Simulation summary

r2SCAN on r2SCAN+rVV10 geometries predicts that the reaction Si-O + NH3 → Si-NH2 + H-O of one molecule with one Si-O bond in vitreous SiO2 (representative scissile bond of 1.61 Å, attacked Si center 4-fold coordinated by O, departing O 2-fold by Si with a bond angle of 158°) (remark: barely checked against measurements; a learned potential made the glass; probably about 0.2 eV too low, to judge by coupled cluster on molecules) has a transition-state energy (relative to the free gas and the empty glass) of 1.93 eV. optB88-vdW//r2SCAN+rVV10 gives the reaction MoO2Cl2 → MoO2Cl* + Cl* at a full inhibitor layer of pyridine (bound by pyridine → pyridine*; 2.5 per nm²) on clean Ru(0001) surface (A = 1.57 nm² per cell) (remark: not checked against measurements; a lower path may exist; the inhibitors move aside, over an unknown barrier; the top may be a constrained point on the way into the layer) a transition-state energy (relative to the separated reactants) of -0.61 eV. r2SCAN+rVV10 predicts that the reaction CH3O3S* + H2O → MeSO3H + OH* at a full inhibitor layer of methanesulfonic acid (bound by MeSO3H → CH3SO3* + ½ H2; 6.1 per nm²) on clean W(110) surface (A = 1.48 nm² per cell) (remark: this method missed its lab check on layers' densities and losses; a higher saddle may lie on the way; a lower path may exist; the top comes before the co-reactant splits) has a transition-state energy (relative to the separated reactants) of 0.58 eV. r2SCAN+rVV10 gives the reaction O-[C3H9Si]* + HfCl4 → O-HfCl3* + [C3H9Si]Cl at a full inhibitor layer of (dimethylamino)trimethylsilane (bound by SiMe3(NMe2) + H* → SiC3H9* + C2H7N; 2.5 per nm²) on amorphous HfO2 surface bearing 6.7 OH groups per nm² (A = 1.19 nm² per cell) (remark: not checked against measurements; one patch of a glass that a learned potential made) a transition-state energy (relative to the separated reactants) of -0.10 eV, an activation barrier (from the adsorbed state) of 1.17 eV, a reaction energy (from the separated reactants to the adsorbed products) of -1.36 eV and a reaction energy (from the separated reactants to the separated products) of -1.01 eV. r2SCAN+rVV10 predicts that the reaction O-H* + Ru(EtCp)2 → O-Ru(EtCp)* + EtCpH (Ru(EtCp)2 = bis(ethylcyclopentadienyl)ruthenium) at a full inhibitor layer of ethanol (bound by EtOH + OH* → C2H5O* + H2O; 5.4 per nm²) on amorphous Al2O3 surface bearing 7.2 OH groups per nm² (A = 1.11 nm² per cell) (remark: not checked against measurements; a higher saddle may lie on the way; from a constrained structure, not a true saddle; one patch of a glass that a learned potential made; the slab has a lower form) has a transition-state energy (relative to the separated reactants) of 3.68 eV, an activation barrier (from the adsorbed state) of 4.45 eV and a shift of the transition-state energy by the inhibitor (inhibited less uninhibited surface, each at its best site) of 2.82 eV. HSE06-D3(BJ)//r2SCAN+rVV10 predicts that the reaction N-H* + Mo(NtBu)2(NMe2)2 → N-Mo(NtBu)2(NMe2)* + HNMe2 (Mo(NtBu)2(NMe2)2 = bis(tert-butylimido)bis(dimethylamido)molybdenum) at a full inhibitor layer of butanal (bound by butanal → C4H8O*; 0.9 per nm²) on a-Si3N4 with an areal density of 4.3 per nm² for NH2 and 4.3 per nm² for NH (A = 1.16 nm² per cell) (remark: not checked against measurements; its edge-sharing tetrahedra may be unusually reactive; one patch of a glass that a learned potential made; the slab has a lower form) has a transition-state energy (relative to the separated reactants) of -0.48 eV, a shift of the transition-state energy by the inhibitor (inhibited less uninhibited surface, each at its best site) of 0.02 eV, a reaction energy (from the separated reactants to the adsorbed products) of -1.27 eV and a reaction energy (from the separated reactants to the separated products) of -0.93 eV. r2SCAN+rVV10 gives the reaction Mo(PhEt)2 → C16H19Mo* + H* (by C-H scission, on the surface's metal atoms; Mo(PhEt)2 = bis(ethylbenzene)molybdenum) at a full inhibitor layer of acetylacetone (enol) (bound by Hacac → C5H7O2* + ½ H2; 3.4 per nm²), less one molecule per cell, on clean TiN(100) (A = 1.78 nm² per cell) (remark: not checked against measurements; its electronic state is in doubt) a transition-state energy (relative to the separated reactants) of 1.29 eV, an activation barrier (from the adsorbed state) of 2.03 eV and a shift of the transition-state energy by the inhibitor (inhibited less uninhibited surface, each at its best site) of 1.36 eV. rev-vdW-DF2//r2SCAN+rVV10 gives the reaction [CH3O3S]* + Ru(tmm)(CO)3 → [CH3O3S]Ru(tmm)(CO)2* + CO (Ru(tmm)(CO)3 = tricarbonyl(trimethylenemethane)ruthenium) at a full inhibitor layer of methanesulfonic acid (bound by MeSO3H → CH3SO3* + ½ H2; 5.4 per nm²) on clean Cu(111) surface (A = 1.48 nm² per cell) (remark: not checked against measurements; an unconfirmed saddle; the reference layer relaxed to a lower form) a transition-state energy (relative to the separated reactants) of 1.56 eV and an activation barrier (from the adsorbed state) of 1.98 eV.